Simulation summary

Crystal & Symmetry & Theory & Theoretical maximum gap around the Fermi energy [eV] & Theoretical gap between the highest occupied and lowest unoccupied levels [eV] \\
\hline
K4Cu2AsSb & Amm2 & HSE06 & 1.718 & 1.718 \\